DFT results

When the first transition state in the aqueous cleavage of the Sn-O bond of Sn(OH)3-OSn(OH)3 (a cluster model of SnO2) by NH2OH (by its O) (3 further explicit waters, etchant at 1 mol/L, a path on which the metal first binds the new group; at this point: Sn-O forms) is calculated with B3LYP-D4/C-PCM, the internuclear distance of the scissile Sn–O bond to the leaving group is 2.136 Å, the magnitude of the imaginary wavenumber is 64 cm^-1, the incipient Sn–O bond length is 3.262 Å and the attack angle relative to the bond to the leaving group is 80 deg.
We ran B3LYP-D4/C-PCM on the first intermediate in the aqueous cleavage of the Sn-O bond of Sn(CH3)(OH)2-OSn(OH)2CH3 (a cluster model of a tin-oxo resist) by HF2⁻ (3 further explicit waters, etchant at 1 mol/L, a path on which the metal first binds the new group; at this point: with the bond whole and a new group other than water on the metal) and found that its internuclear distance of the scissile Sn–O bond to the leaving group is 1.990 Å, its new-bond length d(Sn–F) is 2.093 Å and its entering group–reaction centre–leaving group bond angle is 93 deg.
We ran B3LYP-D4/C-PCM on the TS1 structure on the aqueous-phase pathway for Sn–O scission of Sn(OH)3-OSn(OH)3 (a molecular model of SnO2) by the HF2⁻ anion (1 further explicit water, etchant at 1 mol/L, a path on which the metal first binds the new group; at this point: Sn-F forms) and found that its internuclear distance of the scissile Sn–O bond to the leaving group is 1.968 Å, its magnitude of the imaginary wavenumber is 73 cm^-1, its incipient Sn–F bond length is 3.064 Å and its attack angle relative to the bond to the leaving group is 77 deg.
We ran B3LYP-D4/C-PCM on the fourth transition state in the aqueous cleavage of the Sn-O bond of Sn(OH)3-OGa(OH)2(H2O) (a cluster model of an oxide of In, Ga, Zn or Sn, such as IGZO or ITO) by H2O2 (keeping its O-O bond) (3 further explicit waters, etchant at 1 mol/L, a path on which the metal first binds the new group; at this point: Sn-O breaks) and found that its internuclear distance of the scissile Sn–O bond to the leaving group is 3.321 Å and its magnitude of the imaginary wavenumber is 73 cm^-1.
When the transition state in the aqueous cleavage of the Sn-O bond of Sn(OH)3-OIn(OH)2(H2O) (a cluster model of an oxide of In, Ga, Zn or Sn, such as IGZO or ITO) by water (3 further explicit waters, in pure water, hydrolysis; at this point: Sn-O breaks) is calculated with B3LYP-D4/C-PCM, the internuclear distance of the scissile Sn–O bond to the leaving group is 3.276 Å and the magnitude of the imaginary wavenumber is 64 cm^-1.
When the second transition state in the aqueous cleavage of the Sn-O bond of Sn(OH)3-OSn(OH)2CH3 (a cluster model of a tin-oxo resist) by F⁻ (3 further explicit waters, etchant at 1 mol/L, a path on which the metal first binds the new group; at this point: Sn-O breaks) is calculated with B3LYP-D4/C-PCM, the internuclear distance of the scissile Sn–O bond to the leaving group is 3.107 Å and the magnitude of the imaginary wavenumber is 85 cm^-1.
We ran B3LYP-D4/C-PCM on the intermediate in the aqueous cleavage of the Sn-O bond of Sn(CH3)(OH)2-OSn(OH)2CH3 (a cluster model of a tin-oxo resist) by F⁻ (3 further explicit waters, etchant at 1 mol/L, a path on which the metal first binds the new group; at this point: with the bond whole and a new group other than water on the metal) and found that its internuclear distance of the scissile Sn–O bond to the leaving group is 2.180 Å, its new-bond length d(Sn–F) is 2.068 Å and its entering group–reaction centre–leaving group bond angle is 167 deg.
When the third transition state in the aqueous cleavage of the Sn-O bond of Sn(OH)3-OZn(OH)(H2O)2 (a cluster model of an oxide of In, Ga, Zn or Sn, such as IGZO or ITO) by HF with H3O⁺ (3 further explicit waters, etchant at 1 mol/L, its parts already together, a path on which the metal first binds the new group; at this point: Sn-O breaks) is calculated with B3LYP-D4/C-PCM, the internuclear distance of the scissile Sn–O bond to the leaving group is 3.272 Å and the magnitude of the imaginary wavenumber is 92 cm^-1.
When gaseous SnOBr⁺ (singlet, rearranged, cation of: bromooxotin) is calculated with ωB97X-D3(BJ), the Sn–O separation is 1.979 Å, the Sn–Br separation is 2.693 Å and the Br-Sn-O bond angle is 43 deg.
When the third transition state in the aqueous cleavage of the Sn-O bond of Sn(OH)3-OSi(OH)3 (a cluster model of a silicate of Sn) by HCl (3 further explicit waters, etchant at 1 mol/L, its parts already together, a path on which the metal first binds the new group; at this point: Sn-O breaks) is calculated with B3LYP-D4/C-PCM, the internuclear distance of the scissile Sn–O bond to the leaving group is 3.160 Å and the magnitude of the imaginary wavenumber is 54 cm^-1.
When gaseous Sn(OMe)4 is calculated with PBE0-D3(BJ), the central-atom-to-ligand Sn-O distance is 1.945 Å, the intrinsic atomic orbital (IAO) charge of the central Sn atom is 1.86 e and the atoms-in-molecules (AIM) charge of the central Sn atom is 2.47 e.
We ran ωB97X-D3(BJ) on gaseous Sn(dmamp)⁻ (triplet, rearranged, anion of: (1-dimethylamino-2-methyl-2-propoxo)tin) and found that its Sn–O separation is 2.096 Å and its Sn–N separation is 5.057 Å.
We ran B3LYP-D4/C-PCM on the second transition state in the aqueous cleavage of the Sn-O bond of Sn(OH)3-OGa(OH)2(H2O) (a cluster model of an oxide of In, Ga, Zn or Sn, such as IGZO or ITO) by F⁻ (3 further explicit waters, etchant at 1 mol/L, a path on which the metal first binds the new group; at this point: Sn-O breaks) and found that its internuclear distance of the scissile Sn–O bond to the leaving group is 3.074 Å and its magnitude of the imaginary wavenumber is 89 cm^-1.
We ran B3LYP-D4/C-PCM on the first transition state in the aqueous cleavage of the Sn-O bond of Sn(OH)3-OSi(OH)3 (a cluster model of a silicate of Sn) by HF (3 further explicit waters, etchant at 1 mol/L, a path on which the metal first binds the new group; at this point: Sn-F forms and 2 H transfers) and found that its internuclear distance of the scissile Sn–O bond to the leaving group is 2.048 Å, its magnitude of the imaginary wavenumber is 61 cm^-1, its incipient Sn–F bond length is 2.857 Å and its attack angle relative to the bond to the leaving group is 86 deg.
We ran B3LYP-D4/C-PCM on the first intermediate in the aqueous cleavage of the Sn-O bond of Sn(CH3)(OH)2-OSn(OH)2CH3 (a cluster model of a tin-oxo resist) by H2PO4⁻ (3 further explicit waters, etchant at 1 mol/L, a path on which the metal first binds the new group; at this point: with the bond whole and a new group other than water on the metal) and found that its internuclear distance of the scissile Sn–O bond to the leaving group is 2.005 Å.
When gaseous Sn(OtBu)⁻ (triplet, anion of: (tert-butoxo)tin) is calculated with ωB97X-D3(BJ), the Sn–O separation is 2.092 Å.